Computed values

Within r2SCAN, interstitial H at the C core of the Frank partial of vacancy type in SiC (No. 186) (4H polytype, Burgers vector 1/4[0001], line along ⟨11-20⟩, fault plane (0001), lowest core structure found, one defect per 12.3 Å of line) is found to have a distance from H to its nearest atom (at the core, charge 0) of 1.09 Å, a Löwdin charge of H (at the core, charge 0) of 0.16 e, a Hirshfeld moment of H (at the core, charge 0) of 0.01 μB, a distance of its best site from the core's centre (charge 0) of 1.7 Å and an excess Voronoi volume of its best site in the clean core (charge 0) of 1.8 %.
H in an interstitial site at an edge ⟨a⟩ dislocation on the prismatic plane of Co (No. 194) (Burgers vector 1/3⟨11-20⟩, line along [0001], glide plane (1-100), one defect per 8.2 Å of line) was studied in RPBE, where its distance from H to its nearest atom (at the core) equals 1.79 Å, its Löwdin charge of H (at the core) equals -0.28 e, its Hirshfeld moment of H (at the core) equals 0.02 μB, its distance of its best site from the core's centre equals 2.6 Å and its excess Voronoi volume of its best site in the clean core equals 8.2 %.